Calculations on tetragonal Ni3Zn in I4/mmm with r2SCAN yield a polycrystalline shear wave velocity of 2.965 km/s and a θ_D from elastic constants of 443.9 K.
Calculations on monoclinic Li2CdGeSe2Te2 in C2 with PBEsol yield an average volume per atom of 27.5 Å³ per atom.
Calculations on Sc2CoGaGe in C2/m (-1.5% uniaxial strain along [100]) with MACE-MPA-0 (machine-learned potential) yield an energy difference ΔE with respect to the unstrained lattice of 1.362 meV atom⁻¹ and a stress along the uniaxial loading direction (positive for tension) of -1.724 GPa.
Calculations on D022 NbPd3 (ε_biax = -2.4% in the (001) plane) with r2SCAN yield an out-of-plane strain normal to (001) of 2.608 %.